Calculated properties

| Crystal | Space group | Theory | Stiffness matrix element C44 [GPa] | Hill-averaged Poisson ratio | Longitudinal acoustic velocity (polycrystalline average) [km/s] | Polycrystalline shear wave velocity [km/s] | θD from the mean sound velocity [K] |
|---|---|---|---|---|---|---|---|
| Hg3S2Te | P3m1 | DFT (r2SCAN) | 9.60 | 0.385 | 2.959 | 1.280 | 139.7 |
| CoCuNiPt | P4mm | PET-OMat-S (machine-learned potential) | 118.6 | 0.302 | 4.868 | 2.592 | 372.6 |